First-principles data

PBE run on AgAuSe (silver gold selenide) (Cmme, No. 67) finished: energy of formation = -0.03 eV per atom
r2SCAN+rVV10 run on Ge2BiGaTe5 (P3m1, No. 156) (remark: doubtful: it includes the strain energy of another functional's geometry) finished: energy of formation = -0.13 eV per atom
MACE-MPA-0 (machine-learned potential) run on PbSi9 (lead silicide) (C2, No. 5) finished: energy of formation = 0.38 eV per atom
PBEsol run on Ag3Co3Sn2 (P4mm) finished: energy of formation = 0.12 eV per atom
optB86b-vdW run on pyrite-type rhodium diselenide (remark: doubtful: it includes the strain energy of another functional's geometry) finished: energy of formation = -0.41 eV per atom
r2SCAN+rVV10 run on Pt2Ti2GeSi3 (Pm) (remark: doubtful: it includes the strain energy of another functional's geometry) finished: energy of formation = -0.55 eV per atom
PBE run on Sb2WO6 (Aea2, No. 41) (remark: doubtful: it includes the strain energy of another functional's geometry) finished: energy of formation = -1.60 eV per atom
PBE run on PbTi2HfO6 (R32) finished: energy of formation = -2.46 eV per atom